compound & space group & theory & bulk modulus [GPa] \\
\hline
Ta2VSiC4 & #156 & HSE06 & 221 \\